DFT results

[r2SCAN+U] V2Co2PbO8 in I41cd: field gradient Vzz (V) = 1.60 ×10²¹ V/m², field gradient's asymmetry (V) = 0.29, quadrupole coupling size (V) = 2.01 MHz, highest NQR line (V) = 0.427 MHz
[r2SCAN meta-GGA] GaCo4Ti2Ge in R-3m: field gradient Vzz (Ti) = 0.03 ×10²¹ V/m², field gradient Vzz (Ga) = 0.10 ×10²¹ V/m², field gradient's asymmetry (Ga) = 0.00, quadrupole coupling size (Ga) = 0.418 MHz, highest NQR line (Ga) = 0.209 MHz, field gradient Vzz (Ge) = -0.35 ×10²¹ V/m²
[r2SCAN meta-GGA] Ga3Rh2NiSc3 in P-62m: shear modulus = 31.7 GPa, Young's modulus = 87.8 GPa, Poisson ratio = 0.39, density = 6.94 g/cm³, hydrostatic bulk modulus = 128 GPa, universal anisotropy index = 2.3
[r2SCAN meta-GGA] Ga6Fe6Zr in Immm: plasma frequency = 2.92 eV, rms Fermi velocity = 3.56 ×10⁵ m/s, resistivity times mean free path = 22.9 ×10⁻¹⁶ Ω m², lowest plasma frequency = 2.64 eV, highest plasma frequency = 3.18 eV, resistivity times mean free path along best axis = 21.6 ×10⁻¹⁶ Ω m²